Simulation summary

With DFT-r2SCAN, we obtain for the Ba_Hf-Ta_Hf associate in monoclinic HfO2 (charge-state-specific ground-state geometry) (remark: not checked against measurements) a minimum eigenvalue of the elastic dipole tensor P(q = -1), electron chemical potential at the VBM (positive for a defect that expands the host) of 13.2 eV, a median eigenvalue of Pij for q = -1 and EF = Ev (positive = lattice expansion) of 23.0 eV and a P1 in the -1 charge state for EF = Ev (elastic dipole principal values ordered P1 ≥ P2 ≥ P3, positive for dilatation of the crystal) of 32.6 eV.
Calculations on the Ga_In defect in bixbyite In2O3 (charge-state-specific ground-state geometry) with DD-r²SCAN (remark: not checked against measurements) yield a minimum principal component of the elastic dipole tensor for q = 0 (positive = expansive) of -10.4 eV, an intermediate eigenvalue of the elastic dipole tensor in charge state 0 (positive for lattice expansion) of -10.4 eV and a maximum eigenvalue of the elastic dipole tensor Pij for q = 0 (positive = expansive) of -8.3 eV.
Calculations on Si on C's site next to Ti on Si's site in 4H-SiC in P63mc (in its lowest form at each charge) with DD-r²SCAN (remark: not checked against measurements) yield a minimum principal component of the elastic dipole tensor for q = 0 (positive = expansive) of 15.1 eV, an intermediate eigenvalue of the elastic dipole tensor in charge state 0 (positive for lattice expansion) of 34.0 eV and a maximum eigenvalue of the elastic dipole tensor Pij for q = 0 (positive = expansive) of 34.0 eV.
With DD-r²SCAN, we obtain for the S_O-V_Si associate in α-quartz SiO2 in #154 (charge-state-specific ground-state geometry) (remark: not checked against measurements) a minimum eigenvalue of the elastic dipole tensor P(q = +2), electron chemical potential at the VBM (positive for a defect that expands the host) of -5.9 eV, a median eigenvalue of Pij for q = +2 and EF = Ev (positive = lattice expansion) of -1.9 eV and a P1 in the +2 charge state for EF = Ev (elastic dipole principal values ordered P1 ≥ P2 ≥ P3, positive for dilatation of the crystal) of 3.6 eV.
Calculations on the Ge_Al-Zn_Al associate in alpha-Al2O3 (charge-state-specific ground-state geometry) with DFT-r2SCAN (remark: the supercell may bias an open shell's anisotropy; not checked against measurements) yield a minimum eigenvalue of the elastic dipole tensor P(q = +1), electron chemical potential at the VBM (positive for a defect that expands the host) of 5.2 eV, a median eigenvalue of Pij for q = +1 and EF = Ev (positive = lattice expansion) of 8.3 eV and a P1 in the +1 charge state for EF = Ev (elastic dipole principal values ordered P1 ≥ P2 ≥ P3, positive for dilatation of the crystal) of 14.6 eV.
Calculations on the Au_Si-O_i associate in Si (charge-state-specific ground-state geometry) with DD-r²SCAN yield a minimum eigenvalue of the elastic dipole tensor P(q = -1), electron chemical potential at the VBM (positive for a defect that expands the host) of -3.1 eV, a median eigenvalue of Pij for q = -1 and EF = Ev (positive = lattice expansion) of 9.8 eV and a P1 in the -1 charge state for EF = Ev (elastic dipole principal values ordered P1 ≥ P2 ≥ P3, positive for dilatation of the crystal) of 17.3 eV.